Task: estimate the HSE06 result for monoclinic barium orthotitanate.
Answer: static dielectric constant 15.2

Q: What does r2SCAN+U, with HSE06's ε∞ give for potassium gadolinium tungstate (C2/c, monoclinic)?
A: The static dielectric constant is 13.1.

Q: What does r2SCANh give for ZnSc2O4 spinel?
A: The static dielectric constant is 14.6.

Task: estimate the r2SCANh result for BaAg2SnS4 (I222, orthorhombic).
Answer: static dielectric constant 11.6

In experiments on AlSb (F-43m), the static permittivity is 11.21 (zincblende, 300 K).
Task: estimate the HSEsol result for aluminum antimonide.
Answer: static dielectric constant 11.3

Task: estimate the r2SCAN+U, with HSE06's ε∞ result for spinel cobalt chromite (Fd-3m, cubic).
Answer: static dielectric constant 9.8

Task: estimate the r²SCAN result for wurtzite-derived Mg2SbN3 (Cmc21, orthorhombic).
Answer: static dielectric constant 8.9

Q: What does r2SCAN+U, with HSE06's ε∞ give for lithium nickel silicate (Pmn21, orthorhombic)?
A: The static dielectric constant is 6.1.